gaseous AlBr2⁻, anion of: aluminium dibromide; ωB97M-V//ωB97X-D3(BJ); ground-state spin multiplicity (2S + 1): 1